half-Heusler LuPdBi (F-43m, cubic) was studied in HSEsol, where its min. optical phonon freq. at Γ (imag. as negative) equals 121.0 cm-1. Within r2SCAN, Rh3Sn (I4/mmm, tetragonal) (under biaxial strain of -3% in the (100) plane, other dimensions fixed) is found to have a min. optical phonon freq. at Γ (imag. as negative) of 158.9 cm-1. Within PBEsol, RhLi2Ga (P4/mmm, tetragonal) is found to have a min. optical phonon freq. at Γ (imag. as negative) of 149.4 cm-1. Within HSE06, CdZn2S3 (P3m1, trigonal) (at 1.5 GPa) is found to have a min. optical phonon freq. at Γ (imag. as negative) of 47.04 cm-1. Within SevenNet-l3i5 (machine-learned potential), PdPtH6 (R-3, rhombohedral) (biaxially strained by +1.6% in the (10-10) plane) is found to have a min. optical phonon freq. at Γ (imag. as negative) of -453.8 cm-1. Within r2SCAN+rVV10, MoOBr2I2 (C2/m) is found to have a min. optical phonon freq. at Γ (imag. as negative) of -96.05 cm-1. 1T-TiS2 (uniaxially strained by +2% along [11-20]) was studied in rVV10, where its min. optical phonon freq. at Γ (imag. as negative) equals 89.80 cm-1. Within r2SCAN+D3(BJ)-ATM, LiIrSe2 (P-3m1) is found to have a min. optical phonon freq. at Γ (imag. as negative) of 186.3 cm-1.